With HSE06 on r2SCAN geometries, we obtain for an O atom (bonded to 2 Ga; to 1 In and 2 Ga without the defect; 3.57 Å from the defect) at an O vacancy holding one H (charge -1; as H on metal; the missing O was bonded to 2 In and 1 Ga; nearest metals Ga at 1.9 Å, In at 2.0 Å, In at 2.2 Å, Zn at 3.3 Å and Zn at 3.4 Å) in low-density a-InGaZnO4 (ρ = 4.75 g/cm³) (remark: such values missed their lab check; a learned potential made the glass; the structure isn't a minimum in HSE06; metals trap two of the electrons, and in HSE06 such forms are almost never as stable as charge +1) a C_Q (e²qQ/h) of ¹⁷O of -4.84 MHz.